Q: What does DFT (r2SCAN) give for SrCa₃Lu₈O₁₆ (space group Pmn2₁)?
A: The bulk elastic modulus is 129 GPa.

Q: What does DFT (r2SCAN) give for Ti₄Au₄C₃ (space group R3̄m)?
A: The bulk elastic modulus is 177 GPa.

Q: What does r2SCAN+rVV10 give for NaRhSeS (space group R3m)?
A: The bulk elastic modulus is 68 GPa.

Q: What does DFT-PBEsol give for Ni4Ga2Ge5 (space group R-3m)?
A: The bulk elastic modulus is 127 GPa.

Q: What does DFT (r2SCAN) give for Zr₄SnC₃ (space group P6₃/mmc)?
A: The bulk elastic modulus is 170 GPa.

Q: What does DFT (r2SCAN) give for Sc6Cu16Al7 (space group Fm-3m)?
A: The bulk elastic modulus is 118 GPa.

Q: What does DFT (r2SCAN) give for Y4RhSe3 (space group I-43m)?
A: The bulk elastic modulus is 68 GPa.

Q: What does r2SCAN+U give for Y2Be2MnSi2O10 (space group P21/c)?
A: The bulk elastic modulus is 156 GPa.

Task: estimate the DFT (r2SCAN) result for rock salt ScAs.
Answer: bulk elastic modulus 92 GPa

Q: What does DFT (r2SCAN) give for SrRh3O6 (space group P21/m)?
A: The bulk elastic modulus is 98 GPa.

Task: estimate the r2SCAN+U result for Cr₃MoO₆ (space group R3).
Answer: bulk elastic modulus 222 GPa

Task: estimate the r2SCAN+rVV10 result for KSc2AsS2 (space group P-3m1).
Answer: bulk elastic modulus 65 GPa